Relaxed structures from a DFT study of a free-standing (001) film of 6 cation layers cut from monoclinic (P21/c) Hf0.5Zr0.5O2; Hf and Zr in alternate planes, 2×1 cell, bare, doped with 1 Sr for Hf and 1 O vacancy per 53 Å² cell

They can include metastable forms, forms that only their symmetry keeps from distorting, and reference structures, such as a clean host or a free molecule. Many lattices were held, and may come from another functional. Learned potentials proposed many of the starting structures, and made any amorphous part.

A film (11 Hf, 47 O, 1 Sr and 12 Zr atoms), relaxed in r2SCAN+rVV10:
71
Lattice="10.2174 0 0 0 5.2076 0 0 0 29.3" pbc="T T F"
O 9.237 1.484 6.976
O 6.887 4.342 7.042
O 4.027 4.413 7.091
O 1.092 4.107 7.22
Hf 8.057 0.366 8.026
Zr 5.493 3.401 7.996
Zr 0.124 2.689 8.117
Hf 2.567 4.865 8.33
O 6.712 1.755 8.592
O 1.665 1.501 8.653
O 8.956 3.986 9.136
O 3.889 3.604 9.467
O 3.852 0.951 9.607
O 9.12 1.355 9.645
O 6.344 4.068 9.791
O 1.27 3.841 9.877
Hf 2.624 2.315 10.512
Hf 7.606 2.502 10.453
Zr 9.969 5.012 10.846
Zr 4.813 4.978 10.93
O 6.368 1.173 11.32
O 1.27 1.072 11.365
O 8.373 3.931 11.793
O 3.243 3.868 11.953
O 3.682 1.314 12.199
O 8.782 1.351 12.151
O 0.538 4.203 12.66
O 5.703 4.163 12.678
Hf 7.271 0.264 13.09
Hf 2.143 0.217 13.151
Zr 9.504 2.816 13.495
Zr 4.367 2.836 13.561
O 0.91 1.615 13.949
O 5.989 1.592 13.955
O 7.929 3.947 14.45
O 2.796 3.945 14.552
O 8.366 1.291 14.727
O 3.255 1.277 14.821
O 0.072 3.563 15.353
O 5.18 3.607 15.389
Hf 6.826 2.403 15.709
Hf 1.717 2.388 15.785
Zr 9.089 5.025 16.111
Zr 3.925 4.99 16.228
O 0.528 0.953 16.536
O 5.54 1.037 16.589
O 7.462 3.946 17.079
O 2.363 3.879 17.18
O 7.926 1.4 17.293
O 2.835 1.337 17.479
O 9.869 4.263 17.941
O 4.72 4.237 18.144
Hf 6.385 0.3 18.348
Hf 1.332 0.15 18.424
Zr 8.554 2.92 18.672
Zr 3.486 2.767 18.954
O 10.167 1.602 19.053
O 5.081 1.462 19.362
O 7.022 4.037 19.699
O 1.952 3.889 19.811
O 7.608 1.39 19.859
O 2.256 1.282 20.061
O 9.432 3.715 20.51
Zr 0.591 2.304 20.773
Hf 6.224 2.534 21.042
O 4.301 3.113 21.061
Sr 3.936 0.196 21.362
Zr 8.097 5.127 21.411
O 9.787 1.027 21.905
O 6.249 0.803 21.988
O 7.325 3.558 22.324

A film (11 Hf, 47 O, 1 Sr and 12 Zr atoms), relaxed in r2SCAN+rVV10:
71
Lattice="10.2174 0 0 0 5.2076 0 0 0 29.6" pbc="T T F"
O 9.186 1.443 6.989
O 6.854 4.315 7.019
O 3.985 4.376 7.06
O 1.054 4.059 7.204
Hf 8 0.331 8.039
Zr 5.456 3.371 7.967
Zr 0.075 2.657 8.114
Hf 2.529 4.831 8.303
O 6.665 1.734 8.591
O 1.607 1.458 8.654
O 8.923 3.957 9.133
O 3.857 3.576 9.44
O 3.818 0.924 9.557
O 9.067 1.326 9.662
O 6.32 4.067 9.748
O 1.238 3.818 9.863
Hf 2.591 2.284 10.479
Hf 7.56 2.489 10.453
Zr 9.936 4.982 10.841
Zr 4.783 4.962 10.895
O 6.331 1.156 11.313
O 1.227 1.058 11.368
O 8.346 3.916 11.782
O 3.216 3.847 11.921
O 3.652 1.281 12.137
O 8.741 1.344 12.179
O 5.701 4.105 12.609
O 0.507 4.159 12.653
Hf 2.108 0.189 13.109
Hf 7.245 0.226 13.092
Zr 4.372 2.788 13.502
Zr 9.448 2.809 13.522
O 5.949 1.514 13.955
O 0.835 1.558 13.983
O 7.901 3.922 14.441
O 2.771 3.897 14.502
O 3.216 1.232 14.711
O 8.333 1.269 14.771
O 5.168 3.556 15.298
O 0.067 3.628 15.41
Hf 1.691 2.38 15.708
Hf 6.782 2.329 15.763
Zr 3.928 4.962 16.109
Zr 8.982 5.019 16.193
O 5.474 0.957 16.584
O 0.359 1.182 16.669
O 7.463 3.838 17.039
O 2.307 3.881 17.152
O 7.76 1.2 17.305
O 2.87 1.308 17.281
O 4.748 4.009 17.919
Zr 6.396 0.028 18.332
Hf 1.341 0.196 18.267
O 9.746 4.673 18.251
Sr 9.047 2.458 18.793
Zr 3.466 2.754 18.766
O 4.855 1.22 19.276
O 1.371 1.958 19.345
O 6.959 3.621 19.767
O 2.197 4.367 19.879
O 7.442 0.925 20.141
O 4.203 3.207 20.699
Hf 5.875 2.082 20.958
Hf 1.309 2.94 21.239
O 9.576 3.513 21.212
Zr 7.794 4.449 21.356
Zr 3.457 5.066 21.573
O 2.093 1.262 21.812
O 5.364 0.475 22.001
O 6.84 3.137 22.367
O 2.327 3.904 22.611

A film (11 Hf, 47 O, 1 Sr and 12 Zr atoms), relaxed in r2SCAN+rVV10:
71
Lattice="10.2174 0 0 0 5.2076 0 0 0 29.3" pbc="T T F"
O 9.191 1.552 6.99
O 6.856 4.422 7.027
O 3.991 4.486 7.064
O 1.058 4.168 7.205
Hf 8.007 0.439 8.04
Zr 5.456 3.479 7.971
Zr 0.085 2.763 8.115
Hf 2.532 4.937 8.308
O 1.623 1.567 8.643
O 6.666 1.836 8.598
O 8.925 4.063 9.136
O 3.862 3.68 9.441
O 3.822 1.027 9.574
O 9.072 1.433 9.664
O 6.321 4.167 9.762
O 1.24 3.916 9.859
Hf 2.597 2.39 10.488
Hf 7.56 2.589 10.454
Zr 9.935 5.081 10.841
Zr 4.787 5.066 10.905
O 1.237 1.148 11.349
O 6.333 1.264 11.337
O 8.345 4 11.793
O 3.227 3.954 11.917
O 3.658 1.401 12.158
O 8.746 1.41 12.183
O 5.693 4.225 12.642
O 0.52 4.25 12.637
Hf 2.122 0.289 13.114
Hf 7.232 0.335 13.107
Zr 4.348 2.919 13.539
Zr 9.479 2.886 13.494
O 0.851 1.642 13.95
O 5.947 1.646 13.997
O 2.785 4.014 14.491
O 7.902 4.013 14.452
O 3.239 1.365 14.737
O 8.315 1.347 14.786
O 0.041 3.642 15.342
O 5.2 3.744 15.367
Hf 6.802 2.496 15.73
Hf 1.682 2.43 15.761
Zr 9.066 5.072 16.125
Zr 3.869 5.109 16.18
O 0.375 1.06 16.571
O 5.487 1.304 16.712
O 2.357 3.933 17.045
O 7.448 3.981 17.125
O 2.697 1.299 17.256
O 7.951 1.444 17.437
O 9.869 4.168 17.996
O 4.664 4.668 18.158
Hf 6.433 0.234 18.271
Zr 1.361 0.147 18.38
Sr 3.866 2.583 18.785
Zr 8.712 2.852 18.802
O 10.152 1.484 19.218
O 6.101 1.645 19.747
O 1.863 3.859 19.841
O 7.386 4.317 19.774
O 2.401 1.112 19.985
Hf 0.969 2.247 20.966
O 9.33 3.108 20.961
Zr 2.49 4.909 21.623
Hf 5.845 1.552 21.711
Zr 7.869 4.213 21.698
O 4.271 0.53 22.132
O 0.814 0.59 22.089
O 7.558 0.83 22.295
O 2.178 3.107 22.31
O 6.206 3.387 22.284

A film (11 Hf, 47 O, 1 Sr and 12 Zr atoms), relaxed in r2SCAN+rVV10:
71
Lattice="10.2174 0 0 0 5.2076 0 0 0 29.4" pbc="T T F"
O 8.992 1.401 7.019
O 6.681 4.285 7.015
O 3.813 4.362 7.07
O 0.9 3.983 7.203
Zr 5.277 3.349 7.962
Hf 7.797 0.298 8.07
Zr 10.106 2.617 8.131
Hf 2.346 4.784 8.319
O 6.457 1.705 8.625
O 1.39 1.388 8.706
O 8.759 3.943 9.131
O 3.686 3.521 9.444
O 3.62 0.874 9.584
O 8.857 1.311 9.696
O 6.156 4.07 9.733
O 1.075 3.786 9.861
Hf 2.407 2.241 10.501
Hf 7.349 2.461 10.478
Zr 9.764 4.949 10.84
Zr 4.61 4.919 10.908
O 1.021 1.063 11.434
O 6.137 1.133 11.377
O 8.205 3.857 11.774
O 3.071 3.794 11.922
O 3.47 1.223 12.164
O 8.56 1.253 12.223
O 0.399 4.047 12.574
O 5.579 4.004 12.568
Hf 1.928 0.135 13.136
Hf 7.064 0.168 13.136
Zr 4.206 2.748 13.511
Zr 9.339 2.742 13.488
O 0.599 1.376 14.111
O 5.732 1.399 14.071
O 7.812 3.85 14.407
O 2.681 3.887 14.485
O 3.03 1.246 14.728
O 8.138 1.232 14.827
O 0.047 3.677 15.224
O 5.133 3.651 15.224
Hf 1.474 2.29 15.814
Hf 6.667 2.365 15.756
Zr 3.807 4.957 16.06
Zr 8.987 4.964 16.164
O 5.194 1.328 16.803
O 0.012 1.337 16.891
O 7.344 3.895 16.956
O 2.542 3.595 17.064
O 2.67 1.104 17.237
O 7.684 1.195 17.518
O 9.831 4 17.794
O 4.783 4.186 17.926
Zr 3.973 2.329 18.193
Zr 8.985 2.421 18.561
Hf 6.478 5.073 18.612
Sr 1.436 5.071 18.79
O 5.345 1.452 19.456
O 7.672 3.707 19.502
O 0.145 1.586 19.788
O 2.844 1.768 19.999
O 7.808 1.255 20.384
O 5.472 4.287 20.473
O 0.07 4.052 20.615
Zr 4.207 0.49 21.055
Hf 1.315 2.629 21.148
Hf 6.687 2.85 21.173
O 2.687 4.293 21.273
Zr 9.177 0.216 21.453
O 5.294 1.705 22.159
O 7.901 4.026 22.221
O 0.305 1.45 22.385

A film (11 Hf, 47 O, 1 Sr and 12 Zr atoms), relaxed in r2SCAN+rVV10:
71
Lattice="10.2174 0 0 0 5.2076 0 0 0 29.5" pbc="T T F"
O 9.19 1.523 6.975
O 6.86 4.39 7.01
O 3.996 4.47 7.053
O 1.067 4.131 7.187
Hf 8.004 0.411 8.025
Zr 5.457 3.45 7.956
Zr 0.081 2.736 8.1
Hf 2.533 4.908 8.295
O 6.662 1.807 8.58
O 1.604 1.53 8.652
O 8.929 4.04 9.116
O 3.858 3.646 9.425
O 3.812 0.997 9.566
O 9.066 1.408 9.649
O 6.321 4.139 9.741
O 1.245 3.898 9.844
Hf 7.557 2.561 10.441
Hf 2.587 2.36 10.479
Zr 9.94 5.055 10.822
Zr 4.788 5.033 10.889
O 6.337 1.225 11.308
O 1.215 1.148 11.375
O 8.356 3.977 11.769
O 3.229 3.915 11.899
O 3.645 1.35 12.153
O 8.75 1.39 12.172
O 0.541 4.191 12.594
O 5.706 4.179 12.607
Hf 2.105 0.253 13.117
Hf 7.25 0.292 13.086
Zr 4.351 2.875 13.497
Zr 9.496 2.858 13.489
O 5.953 1.6 13.939
O 0.811 1.553 14.03
O 7.948 3.984 14.428
O 2.807 3.989 14.469
O 3.211 1.334 14.747
O 8.328 1.337 14.773
O 0.156 3.728 15.287
O 5.207 3.663 15.292
Hf 6.798 2.441 15.683
Hf 1.679 2.394 15.804
Zr 3.918 5.051 16.105
Zr 9.143 5.08 16.131
O 5.586 1.076 16.58
O 0.317 1.259 16.759
O 2.498 3.849 17.058
O 7.444 3.938 17.056
O 2.956 1.342 17.353
O 7.918 1.367 17.431
O 9.772 4.155 17.906
O 4.787 4.285 17.98
Hf 6.379 0.259 18.341
Zr 3.629 2.777 18.621
Zr 8.536 2.89 18.647
Sr 1.355 0.104 18.726
O 5.167 1.586 19.293
O 1.862 2.974 19.583
O 7.139 3.957 19.645
O 7.57 1.266 20.125
O 9.626 3.462 20.529
O 4.446 3.676 20.663
O 2.359 0.837 20.948
Hf 6.035 2.432 21.069
Hf 1.066 2.426 21.337
Zr 8.395 4.884 21.262
O 9.902 0.934 21.747
Zr 3.586 4.927 21.894
O 5.105 1.075 22.183
O 7.145 3.67 22.237
O 2.16 3.56 22.525

A film (11 Hf, 47 O, 1 Sr and 12 Zr atoms), relaxed in r2SCAN+rVV10:
71
Lattice="10.2174 0 0 0 5.2076 0 0 0 29.7" pbc="T T F"
O 9.211 1.48 7.024
O 6.862 4.34 7.091
O 3.999 4.4 7.124
O 1.061 4.106 7.264
Zr 5.466 3.393 8.038
Hf 8.031 0.363 8.075
Zr 0.095 2.689 8.163
Hf 2.544 4.865 8.363
O 6.691 1.754 8.633
O 1.637 1.501 8.697
O 8.928 3.98 9.187
O 3.861 3.607 9.501
O 3.832 0.952 9.628
O 9.096 1.348 9.697
O 6.315 4.058 9.837
O 1.242 3.845 9.92
Hf 2.601 2.316 10.541
Hf 7.586 2.504 10.502
Zr 9.942 5.009 10.893
Zr 4.791 4.986 10.965
O 6.354 1.167 11.347
O 1.241 1.077 11.411
O 8.34 3.947 11.843
O 3.216 3.874 11.982
O 3.661 1.318 12.205
O 8.759 1.382 12.214
O 0.503 4.2 12.714
O 5.664 4.198 12.741
Hf 7.26 0.268 13.144
Hf 2.115 0.221 13.166
Zr 4.37 2.812 13.579
Zr 9.449 2.844 13.576
O 0.851 1.608 14.022
O 6.009 1.627 13.953
O 7.894 3.954 14.508
O 2.767 3.938 14.566
O 3.221 1.257 14.776
O 8.359 1.291 14.81
O 5.09 3.461 15.471
O 0.062 3.652 15.465
Hf 1.695 2.422 15.759
Hf 6.803 2.353 15.816
Zr 3.93 4.991 16.181
Zr 8.982 5.049 16.242
O 5.59 0.828 16.481
O 0.383 1.196 16.708
O 7.463 3.871 17.105
O 2.283 3.908 17.223
O 2.896 1.363 17.348
O 7.802 1.245 17.355
O 4.658 4.243 18.126
Zr 1.325 0.247 18.349
O 9.751 4.708 18.317
Hf 6.428 0.066 18.358
Zr 3.46 2.772 18.793
Sr 9.01 2.506 18.903
O 5.18 1.622 18.974
O 1.347 2.061 19.423
O 6.892 3.672 19.817
O 2.368 4.553 20.005
O 7.41 0.935 20.224
Hf 5.776 2.053 20.933
O 3.695 2.407 20.854
O 9.57 3.663 21.247
Hf 1.318 3.051 21.33
Zr 7.715 4.45 21.429
Zr 3.145 0.304 21.716
O 5.222 0.351 21.814
O 1.522 1.349 22.189
O 6.733 3.078 22.369
O 2.359 4.049 22.676

A film (11 Hf, 47 O, 1 Sr and 12 Zr atoms), relaxed in r2SCAN+rVV10:
71
Lattice="10.2174 0 0 0 5.2076 0 0 0 29.3" pbc="T T F"
O 6.232 4.379 7.017
O 3.344 4.487 7.117
O 8.495 1.293 7.34
O 0.591 3.591 7.31
Zr 4.819 3.413 7.893
Hf 7.181 0.27 8.358
Zr 9.617 2.51 8.365
Hf 1.88 4.657 8.419
O 5.935 1.846 8.747
O 0.549 0.974 9.177
O 8.303 3.883 9.197
O 3.216 3.419 9.471
O 5.693 4.32 9.577
O 2.995 0.816 9.654
O 0.683 3.647 9.933
O 8.045 1.119 10.23
Hf 6.723 2.695 10.611
Hf 1.911 2.162 10.733
Zr 9.572 4.974 10.829
Zr 4.159 4.903 10.919
O 5.486 1.255 11.508
O 0.164 1.557 11.694
O 8.247 3.547 11.788
O 2.836 3.602 12.019
O 5.469 3.716 12.064
O 3.009 0.988 12.233
O 0.364 4.345 12.567
Zr 4.394 2.334 13.208
Sr 7.009 5.079 13.339
Zr 9.79 2.675 13.514
Hf 2.02 4.95 13.634
O 1.117 1.544 14.139
O 6.037 1.857 14.135
O 3.385 3.659 14.536
O 8.526 3.792 14.678
O 8.62 1.275 14.761
O 3.426 1.044 14.857
O 0.816 3.919 15.081
O 5.923 4.092 15.308
Hf 7.161 2.508 15.776
Hf 2.136 2.385 15.859
Zr 9.431 5.056 16.135
Zr 4.471 5.016 16.215
O 0.789 1.135 16.681
O 5.871 1.26 16.768
O 2.873 3.912 17.111
O 7.932 3.966 17.169
O 3.178 1.367 17.537
O 8.337 1.371 17.467
O 0.17 4.148 17.85
O 5.258 4.237 18.026
Hf 1.661 0.254 18.45
Hf 6.812 0.311 18.479
Zr 3.981 2.86 18.821
Zr 9.077 2.88 18.778
O 0.426 1.596 19.308
O 5.538 1.612 19.372
O 2.5 4.017 19.692
O 7.616 4.033 19.708
O 7.902 1.356 20.241
O 2.789 1.35 20.276
O 10.041 3.778 20.549
O 4.9 3.737 20.649
Hf 1.242 2.473 21.146
Hf 6.351 2.462 21.186
Zr 3.644 5.036 21.418
Zr 8.764 5.028 21.388
O 0.057 1.131 22.019
O 5.182 1.107 22.062
O 2.39 3.747 22.277
O 7.552 3.728 22.283

A film (11 Hf, 47 O, 1 Sr and 12 Zr atoms), relaxed in r2SCAN+rVV10:
71
Lattice="10.2174 0 0 0 5.2076 0 0 0 29.4" pbc="T T F"
O 6.745 4.356 7.024
O 3.829 4.499 7.05
O 0.961 3.841 7.247
O 8.972 1.282 7.337
Zr 5.29 3.411 7.86
Zr 10.108 2.587 8.25
Hf 2.364 4.765 8.332
Hf 7.68 0.25 8.371
O 6.415 1.812 8.689
O 1.286 1.271 8.86
O 8.744 3.826 9.271
O 3.684 3.483 9.402
O 3.577 0.862 9.586
O 6.148 4.258 9.565
O 1.109 3.731 9.91
O 8.616 1.098 10.23
Hf 2.443 2.221 10.579
Hf 7.093 2.607 10.591
Zr 9.897 4.792 10.905
Zr 4.623 4.951 10.889
O 6.109 1.066 11.337
O 1.019 1.09 11.523
O 8.501 3.426 11.93
O 3.086 3.865 11.958
O 5.687 3.549 12.06
O 3.547 1.259 12.218
O 0.471 4.233 12.77
Hf 2.098 0.163 13.252
Sr 7.045 5.165 13.272
Zr 4.4 2.762 13.556
Zr 9.611 2.832 13.801
O 0.937 1.572 14.146
O 5.95 1.742 14.175
O 2.927 3.947 14.575
O 8.178 3.85 14.795
O 3.316 1.318 14.881
O 8.468 1.325 14.911
O 5.439 3.94 15.152
O 0.336 3.742 15.421
Hf 6.909 2.471 15.833
Hf 1.849 2.434 15.91
Zr 4.111 5.06 16.221
Zr 9.165 5.058 16.289
O 0.564 1.107 16.738
O 5.625 1.169 16.758
O 2.566 3.943 17.185
O 7.599 3.963 17.252
O 2.93 1.385 17.576
O 8.032 1.388 17.57
O 4.959 4.222 17.995
O 10.025 4.259 18.079
Hf 1.383 0.305 18.537
Hf 6.495 0.299 18.526
Zr 3.679 2.894 18.867
Zr 8.748 2.896 18.892
O 5.246 1.639 19.389
O 0.149 1.668 19.366
O 2.191 4.033 19.763
O 7.28 4.052 19.807
O 2.486 1.358 20.323
O 7.604 1.377 20.33
O 4.601 3.77 20.669
O 9.689 3.756 20.705
Hf 0.935 2.482 21.224
Hf 6.045 2.487 21.234
Zr 3.336 5.043 21.474
Zr 8.431 5.04 21.492
O 4.869 1.127 22.097
O 9.983 1.12 22.087
O 2.107 3.743 22.347
O 7.203 3.741 22.376

A film (11 Hf, 47 O, 1 Sr and 12 Zr atoms), relaxed in r2SCAN+rVV10:
71
Lattice="10.2174 0 0 0 5.2076 0 0 0 29.4" pbc="T T F"
O 8.914 1.199 7.018
O 0.758 3.882 7.189
O 3.685 3.785 7.281
O 6.5 4.032 7.357
Zr 10.043 2.41 8.097
Hf 7.785 0.068 8.156
Hf 2.218 4.614 8.276
Zr 5.163 3.044 8.412
O 1.501 1.306 8.572
O 6.57 1.495 8.835
O 8.737 3.702 9.22
O 3.926 1.274 9.347
O 9.057 1.073 9.647
O 1.029 3.603 9.792
O 3.565 3.859 9.807
O 6.186 3.898 10.099
Hf 2.399 2.184 10.348
Hf 7.717 2.332 10.617
Zr 4.868 0.116 10.758
Zr 9.868 4.877 11.042
O 1.406 0.715 11.286
O 6.256 1.299 11.452
O 8.446 3.704 11.96
O 3.47 1.758 12.101
O 8.941 1.226 12.157
O 4.281 4.515 12.532
O 0.745 3.991 12.686
Hf 2.245 0.191 13.189
Sr 6.976 5.189 13.382
Zr 9.556 2.667 13.654
Zr 4.39 2.796 13.717
O 1.008 1.475 14.044
O 6.176 2.094 13.961
O 2.838 3.942 14.633
O 8.215 3.81 14.741
O 3.398 1.304 14.845
O 8.482 1.283 15.003
O 5.386 3.889 15.339
O 0.281 3.576 15.445
Hf 1.827 2.413 15.884
Hf 6.984 2.494 15.873
Zr 4.06 5.048 16.3
Zr 9.214 4.986 16.25
O 0.634 0.99 16.685
O 5.676 1.122 16.652
O 2.537 3.879 17.232
O 7.61 3.963 17.245
O 2.954 1.353 17.582
O 8.052 1.397 17.604
O 4.916 4.276 18.071
O 10.012 4.261 18.113
Hf 1.381 0.28 18.543
Hf 6.516 0.303 18.512
Zr 3.662 2.878 18.897
Zr 8.753 2.885 18.917
O 0.186 1.686 19.346
O 5.296 1.684 19.342
O 2.179 4.035 19.801
O 7.28 4.067 19.809
O 2.517 1.363 20.328
O 7.626 1.383 20.346
O 4.581 3.743 20.703
O 9.684 3.736 20.734
Hf 0.954 2.483 21.23
Hf 6.059 2.488 21.23
Zr 3.335 5.033 21.494
Zr 8.436 5.037 21.504
O 4.893 1.109 22.075
O 10.01 1.103 22.076
O 2.111 3.73 22.376
O 7.204 3.737 22.382

A film (11 Hf, 47 O, 1 Sr and 12 Zr atoms), relaxed in r2SCAN+rVV10:
71
Lattice="10.2174 0 0 0 5.2076 0 0 0 29.3" pbc="T T F"
O 3.543 4.758 6.997
O 0.589 4.367 7.095
O 6.422 4.767 7.137
O 8.664 1.644 7.5
Zr 4.982 3.768 7.937
Zr 9.888 3.049 8.14
Hf 2.062 5.153 8.218
Hf 7.346 0.63 8.499
O 1.233 1.811 8.468
O 6.064 2.185 8.788
O 8.466 4.179 9.268
O 3.387 3.794 9.392
O 3.237 1.075 9.653
O 0.856 4.146 9.743
O 5.821 4.618 9.722
O 8.029 1.407 10.473
Hf 2.085 2.487 10.465
Hf 6.701 2.945 10.692
Zr 9.567 5.121 10.853
Zr 4.179 5.107 10.986
O 0.388 1.646 11.069
O 5.319 1.688 11.448
O 7.976 4.108 11.949
O 2.918 3.673 11.978
O 3.022 1.063 12.321
O 5.48 4.042 12.405
O 0.328 4.517 12.484
Sr 9.563 2.403 13.176
Zr 4.381 2.366 13.299
Hf 1.934 4.932 13.589
Zr 6.953 4.792 13.726
O 6.117 1.452 13.971
O 1.095 1.385 14.231
O 3.246 3.632 14.578
O 8.269 3.596 14.699
O 8.348 0.895 14.883
O 3.491 1.063 14.918
O 5.75 3.778 15.11
O 0.749 3.879 15.159
Hf 1.966 2.257 15.835
Hf 7.108 2.246 15.854
Zr 4.265 4.832 16.2
Zr 9.429 4.822 16.154
O 5.788 0.952 16.686
O 0.637 1.04 16.784
O 2.752 3.748 17.164
O 7.86 3.738 17.169
O 3.088 1.162 17.543
O 8.188 1.183 17.533
O 0.067 3.981 17.933
O 5.188 3.957 17.919
Hf 1.561 0.093 18.497
Hf 6.694 0.069 18.473
Zr 3.863 2.672 18.815
Zr 8.982 2.671 18.815
O 5.428 1.394 19.33
O 0.302 1.391 19.39
O 2.396 3.829 19.719
O 7.506 3.818 19.718
O 7.785 1.141 20.278
O 2.671 1.154 20.291
O 4.809 3.554 20.6
O 9.923 3.566 20.616
Hf 1.122 2.261 21.202
Hf 6.242 2.26 21.17
Zr 3.537 4.823 21.416
Zr 8.644 4.827 21.425
O 5.066 0.912 22.043
O 10.158 0.921 22.08
O 2.308 3.534 22.303
O 7.412 3.525 22.293
